First-principles data

According to PBE, the iridium nickel silicide IrNi₃Si₄ (Pm) has an Ir-site bond length averaged over the 6 nearest neighbours of 2.434 Å.